Simulation summary

## amorphous InGaZnO_x (In/Ga/Zn molar ratio 1/1/2), O atom (neighbours Ga at 1.87 Å (which has 4 O), Ga at 1.87 Å (4 O), Zn at 1.92 Å (4 O)), lower-energy rearrangement of defect-free quenched sample 7, with a broadening of 1 eV, photon energies calibrated to the peak measured for ZnO
r2SCAN with a full core hole results
remark: such values missed their lab check; a learned potential made the glass
onset of the O K-edge absorption (where the cross-section reaches 0.25 Mb): 532.53 eV
centroid of the O K-edge absorption (over 528 to 548 eV): 538.57 eV
peak energy of the O K-edge absorption (1st of 2 peaks): 536.3 eV
peak energy of the O K-edge absorption (2nd of 2 peaks): 539.3 eV

## YAG (yttrium aluminum garnet), substitutional Pd on the Al site, Wyckoff 16a site, 6-fold coordinated by O, mean neighbour distance 1.92 Å
G0W0 from r2SCAN + r2SCAN relaxation energies results
remark: less sure for a partly filled d or f shell; the host's gap may be too narrow; not converged with the cell's size; not checked against measurements
transition level above valence band (+1/0): 3.31 eV

## bare (001) surface of monoclinic HfO₂, Cl atom (bonded to Al, and to 2 Hf of the surface; Cl-Al 2.39 Å, Cl-surface Hf 2.53 to 2.80 Å) of intact adsorbed AlCl3, surface coverage 0.95 nm⁻²
PBEsol ΔSCF on r2SCAN+rVV10 geometries results
remark: its lab check passed, but had no case like this; the surface is metastable, as it has a lower form; at best metastable, as a reacted form is lower
core-level Cl 2p3/2 binding energy (from the vacuum level of the adsorbate-free surface, calibrated to one measured line): 204.79 eV

## cubic Mo (molybdenum) (space group Im-3m), random substitution of molybdenum by tantalum, 6.0 defects per 100 lattice sites, static lattice, directionally averaged
LDA + Kubo-Greenwood on PBEsol geometries results
remark: spin-orbit coupling, which is left out, would probably raise it
residual resistivity: 2.4 μΩ cm
residual resistivity per defect concentration: 0.40 μΩ cm per % of sites

## clean Co(0001), C atom (bonded to H and 2 C, and to Co of the surface) of intact adsorbed MgCp2, surface coverage 1.19 nm⁻²
PBEsol ΔSCF on r2SCAN+rVV10 geometries results
remark: its lab check passed, but had no case like this; partly dissociated, with a bond stretched by over 18%; at best metastable, as a reacted form is lower
core-level C 1s binding energy (from the Fermi level, calibrated to one measured line): 284.53 eV

## 4H-silicon carbide (space group P6₃mc), substitutional Ag on the Si site, 4H polytype, charge 0, spin 3/2, on the hexagonal site of Si, about C3v symmetry, nucleus: C with 3 Si at 1.85 Å and 1 Ag at 2.15 Å, 2.15 Å from the atom with the most spin, mean of 4 alike
r2SCAN on HSE06 geometries results
net spin on the atom (in its Voronoi cell): 0.431 electrons

## gas-phase oxidative addition Ru(Me-amd)2(CO) + Si2H6 → Ru(Me-amd)2(SiH3)2(CO), Me-amd: N,N'-dimethylacetamidinate
ωB97X-D3(BJ) results
remark: a species has a lower, rearranged form; the bond is only partly broken in the product
Hirshfeld charge on the Ru in the product: 0.36 e

## Si₀.₅Ge₀.₅(100) fully covered by OH–Si–Ge–H dimers, with the adsorbates on alternating sides of the row, etch step (*GeH)(*Si)2Si(OH) + HF(g) + H2O(g) → (*Si)2SiF(OH) + *GeH2 + H2O(g) (HF breaking the Si-Ge dimer bond, with H2O as the proton's relay), initial d(Si–O) = 1.66 Å, d(Si–Si) = 2.35 and 2.36 Å, d(Si–Ge) = 2.47 Å at the reacting Si, 2.47 Å bond cleaved, 1.22 nm² supercell
r2SCAN+rVV10 results
remark: one random arrangement of the alloy
length of the new Si-F bond in the product: 1.61 Å
length of the new Ge-H bond in the product: 1.53 Å

## the reaction CH2N* → HCN* + H* on Si/Ti-terminated Ti5Si3(0001)
rev-vdW-DF2 results
remark: this method missed its lab check; the program warned about an electronic state
activation barrier from the adsorbed reactant: 0.42 eV

## added Fe atom in a-SiCN:H (H content 39 at.%), q = +1, midgap Fermi level, mean over the most stable site in each supercell
r2SCAN meta-GGA results
remark: not checked against measurements; the glass is a bond-switching model; the glass settled further in some cells
solution energy (against bulk Fe): 2.81 eV
solution energy (against a free Fe atom): -1.81 eV

## alpha-germanium, Ti at an interstitial site, at the measured lattice, charge +2, spin 1, about C3v symmetry, nucleus: Ti with 10 Ge at 2.57 to 2.93 Å, part of the defect and with the most spin
r2SCAN on HSE06 geometries results
remark: a mean over unlike nuclei or directions
net spin on the atom (in its Voronoi cell): 1.438 electrons

## gaseous Zr(CH2SiMe3)Cl3, name: trichloro(trimethylsilylmethyl)zirconium
G0W0@ωB97X-D3(BJ)//ωB97X-D3(BJ) results
remark: not checked against measurements
binding energy of occupied level 7 (counted from the highest, with levels of like energy grouped): 13.0 eV
binding energy of occupied level 8 (counted from the highest, with levels of like energy grouped): 13.3 eV
binding energy of occupied level 9 (counted from the highest, with levels of like energy grouped): 13.8 eV
binding energy of occupied level 10 (counted from the highest, with levels of like energy grouped): 14.1 eV
binding energy of occupied level 11 (counted from the highest, with levels of like energy grouped): 14.5 eV
binding energy of occupied level 12 (counted from the highest, with levels of like energy grouped): 14.8 eV